Computed values

According to GGA-PBEsol, tetragonal NbCo₂Al (No. 123) has a volume of 12.4 Å³/atom.
At the GGA-PBE level, a neutral Zn vacancy (site 2 of 2) in Mg3CdZn2O6 (P3m1) (36-atom cell) shows a mean outward shift of the defect site's first shell of neighbours of 0.395 Å and a largest shift of a host atom of 0.461 Å.
At the GGA-PBEsol level, a neutral vacant Cu site (Va(Cu)) in orthorhombic Li₂CuO₂ (No. 71) (25-atom cell) shows a mean outward shift of the defect site's first shell of neighbours of 0.174 Å and a largest shift of a host atom of 0.367 Å.
At the LDA (VWN) level, the (010) surface of WMo (Cmmm) (8.9 Å film) (remark: doubtful: it includes the strain energy of another functional's geometry) shows a surface energy of 3.42 J/m2.
According to GGA-PBEsol, a tetragonal ordered Zr₀.₅Ti₀.₅N(110) slab (No. 123) (8.9 Å film) (remark: doubtful: it includes the strain energy of another functional's geometry) has a surface energy of 1.61 J/m2.
According to PBE+D3(BJ), a two-dimensional crystal of rhombohedral WSSe (No. 160) (2 layers) (remark: doubtful) has an ionization energy of 5.63 eV.
At the GGA-PBEsol level, an orthorhombic Zr₂GaBi(010) slab (No. 38) (5.9 Å film) shows a surface energy of 1.65 J/m2.
At the GGA-PBE level, monoclinic ordered PbS₀.₄Se₀.₆ (No. 12) shows a lattice constant a of 14.38 Å, a lattice constant b of 4.339 Å and a lattice constant c of 10.63 Å.
At the PBE+D3(BJ) level, Al substituting for Ga (Al(Ga)) (site 4 of 4) in trigonal ordered GaTe₀.₂₅Se₀.₂₅S₀.₅ (No. 156) (1 in 16) (remark: doubtful) shows a substitution energy of -0.43 eV.
According to r²SCAN, a hexagonal AgRu(112̄0) slab (No. 187) (6.7 Å film) has a density of states within about 0.2 eV of the Fermi level of 0.924 states/eV per atom.
At the HSE06@PBE level, a two-dimensional crystal of monoclinic MoSSe (No. 8) (2 layers) shows an ionization energy of 5.44 eV.
According to GGA-PBE, a two-dimensional crystal of HfZrSnS₆ has an electron affinity of 5.87 eV.